When Al₃NAs₂ (No. 119) is calculated with GGA-PBEsol, the formation energy is -0.5 eV/atom.